DFT results

[r²SCAN] HfMnRh2 [P4/mmm]: electric field gradient V_zz at Hf = -2.68 ×10²¹ V/m², quadrupole asymmetry parameter for hafnium = 0.00, magnitude of C_Q(Hf) = 218 MHz, highest pure quadrupole resonance frequency of hafnium = 46.8 MHz, electric field gradient V_zz at Mn = -1.20 ×10²¹ V/m², quadrupole asymmetry parameter for manganese = 0.00
[r2SCAN+rVV10] ZnBaOTe [No. 186]: electric field gradient V_zz at Ba = 18.0 ×10²¹ V/m², quadrupole asymmetry parameter for barium = 0.00, magnitude of C_Q(Ba) = 102 MHz, highest pure quadrupole resonance frequency of barium = 51.2 MHz, electric field gradient V_zz at Zn = -7.54 ×10²¹ V/m², quadrupole asymmetry parameter for zinc = 0.00
[r²SCAN] TlPt4Ca [No. 216]: electric field gradient V_zz at Ca = 0.00 ×10²¹ V/m², electric field gradient V_zz at Tl = 0.00 ×10²¹ V/m²
[r²SCAN] PbRh2Se4O12 [No. 1]: electric field gradient V_zz at Pb = 15.8 ×10²¹ V/m², quadrupole asymmetry parameter for lead = 0.26
[r²SCAN] Pd2LuGe [No. 62]: electric field gradient V_zz at Lu = -10.0 ×10²¹ V/m², quadrupole asymmetry parameter for lutetium = 0.33, magnitude of C_Q(Lu) = 846 MHz, highest pure quadrupole resonance frequency of lutetium = 179 MHz, electric field gradient V_zz at Pd = -4.78 ×10²¹ V/m², quadrupole asymmetry parameter for palladium = 0.62
[r²SCAN] Al7Zr [No. 225]: electric field gradient V_zz at Zr = 0.00 ×10²¹ V/m²
[r2SCAN+rVV10] C18H6Br2N2O2 [P21/c]: electric field gradient V_zz at O = -17.8 ×10²¹ V/m², quadrupole asymmetry parameter for oxygen = 0.35, magnitude of C_Q(O) = 11.0 MHz, highest pure quadrupole resonance frequency of oxygen = 3.23 MHz, electric field gradient V_zz at N = -10.1 ×10²¹ V/m², quadrupole asymmetry parameter for nitrogen = 0.39
[r²SCAN] Pt7Rh4W [No. 2]: electric field gradient V_zz at W = 3.96 ×10²¹ V/m², quadrupole asymmetry parameter for tungsten = 0.51
[r2SCAN+U] CoCaTeO5 [No. 15]: electric field gradient V_zz at Ca = 5.57 ×10²¹ V/m², quadrupole asymmetry parameter for calcium = 0.02, magnitude of C_Q(Ca) = 5.49 MHz, highest pure quadrupole resonance frequency of calcium = 1.18 MHz, electric field gradient V_zz at Co = 4.50 ×10²¹ V/m², quadrupole asymmetry parameter for cobalt = 0.44
[r²SCAN] Ni2Nb2GeSi [No. 26]: electric field gradient V_zz at Ge = 5.15 ×10²¹ V/m², quadrupole asymmetry parameter for germanium = 0.03, magnitude of C_Q(Ge) = 24.4 MHz, highest pure quadrupole resonance frequency of germanium = 4.07 MHz, electric field gradient V_zz at Si = 1.56 ×10²¹ V/m², quadrupole asymmetry parameter for silicon = 0.08
[r²SCAN] NbW2Mo [Immm]: electric field gradient V_zz at Nb = -1.83 ×10²¹ V/m², quadrupole asymmetry parameter for niobium = 0.69, magnitude of C_Q(Nb) = 14.1 MHz, highest pure quadrupole resonance frequency of niobium = 2.26 MHz, electric field gradient V_zz at W = -6.45 ×10²¹ V/m², quadrupole asymmetry parameter for tungsten = 0.71
[r²SCAN] Ni4Fe [No. 87]: electric field gradient V_zz at Fe = 0.25 ×10²¹ V/m², quadrupole asymmetry parameter for iron = 0.00, electric field gradient V_zz at Ni = -1.73 ×10²¹ V/m², quadrupole asymmetry parameter for nickel = 0.21, magnitude of C_Q(Ni) = 6.79 MHz, highest pure quadrupole resonance frequency of nickel = 3.42 MHz
[r²SCAN] RhVTi2 [No. 123]: electric field gradient V_zz at Ti = 0.06 ×10²¹ V/m², quadrupole asymmetry parameter for titanium = 0.00, magnitude of C_Q(Ti) = 0.344 MHz, highest pure quadrupole resonance frequency of titanium = 0.074 MHz, electric field gradient V_zz at V = 4.22 ×10²¹ V/m², quadrupole asymmetry parameter for vanadium = 0.00
[r2SCAN+U] PuAgBa2O6 [No. 12]: electric field gradient V_zz at Ag = -1.41 ×10²¹ V/m², quadrupole asymmetry parameter for silver = 0.92, electric field gradient V_zz at Ba = -5.87 ×10²¹ V/m², quadrupole asymmetry parameter for barium = 0.76, magnitude of C_Q(Ba) = 33.5 MHz, highest pure quadrupole resonance frequency of barium = 18.3 MHz
[r²SCAN] SnAlTi2 [No. 123]: electric field gradient V_zz at Ti = 3.40 ×10²¹ V/m², quadrupole asymmetry parameter for titanium = 0.75, magnitude of C_Q(Ti) = 20.3 MHz, highest pure quadrupole resonance frequency of titanium = 4.09 MHz, electric field gradient V_zz at Al = -3.11 ×10²¹ V/m², quadrupole asymmetry parameter for aluminum = 0.00
[r²SCAN] SnNi2Ti2 [No. 65]: electric field gradient V_zz at Ti = -2.16 ×10²¹ V/m², quadrupole asymmetry parameter for titanium = 0.69, magnitude of C_Q(Ti) = 12.9 MHz, highest pure quadrupole resonance frequency of titanium = 2.62 MHz, electric field gradient V_zz at Ni = 6.34 ×10²¹ V/m², quadrupole asymmetry parameter for nickel = 0.41
[r²SCAN] Sn4AuIr3Sr2 [No. 115]: electric field gradient V_zz at Sr = 2.42 ×10²¹ V/m², quadrupole asymmetry parameter for strontium = 0.58, magnitude of C_Q(Sr) = 17.8 MHz, highest pure quadrupole resonance frequency of strontium = 2.89 MHz
[r²SCAN] Cu2AlGeS4 [I-42m]: electric field gradient V_zz at S = 7.47 ×10²¹ V/m², quadrupole asymmetry parameter for sulfur = 0.58, magnitude of C_Q(S) = 12.5 MHz, highest pure quadrupole resonance frequency of sulfur = 6.62 MHz
[r²SCAN] V2CrSi [Ama2]: electric field gradient V_zz at Cr = 2.13 ×10²¹ V/m², quadrupole asymmetry parameter for chromium = 0.12, magnitude of C_Q(Cr) = 7.73 MHz, highest pure quadrupole resonance frequency of chromium = 3.87 MHz, electric field gradient V_zz at Si = 0.35 ×10²¹ V/m², quadrupole asymmetry parameter for silicon = 0.45
[r²SCAN] Mn2AgSe4 [No. 10]: electric field gradient V_zz at Ag = 1.92 ×10²¹ V/m², quadrupole asymmetry parameter for silver = 0.99
[r²SCAN] RuV3Hf2 [No. 166]: electric field gradient V_zz at Hf = -5.43 ×10²¹ V/m², quadrupole asymmetry parameter for hafnium = 0.00, magnitude of C_Q(Hf) = 443 MHz, highest pure quadrupole resonance frequency of hafnium = 94.9 MHz, electric field gradient V_zz at V = -0.57 ×10²¹ V/m², quadrupole asymmetry parameter for vanadium = 0.85
[r²SCAN] SnK2Cl2F4 [No. 139]: electric field gradient V_zz at Cl = 14.1 ×10²¹ V/m², quadrupole asymmetry parameter for chlorine = 0.00, magnitude of C_Q(Cl) = 27.9 MHz, highest pure quadrupole resonance frequency of chlorine = 13.9 MHz, electric field gradient V_zz at F = 11.0 ×10²¹ V/m², quadrupole asymmetry parameter for fluorine = 0.08
[r²SCAN] CrTa4S8 [P63/mmc]: electric field gradient V_zz at Cr = -1.58 ×10²¹ V/m², quadrupole asymmetry parameter for chromium = 0.13, magnitude of C_Q(Cr) = 5.72 MHz, highest pure quadrupole resonance frequency of chromium = 2.87 MHz
[r²SCAN] AlZnCr4C2 [No. 187]: electric field gradient V_zz at Zn = -6.75 ×10²¹ V/m², quadrupole asymmetry parameter for zinc = 0.01, magnitude of C_Q(Zn) = 19.9 MHz, highest pure quadrupole resonance frequency of zinc = 5.97 MHz, electric field gradient V_zz at Al = -3.32 ×10²¹ V/m², quadrupole asymmetry parameter for aluminum = 0.02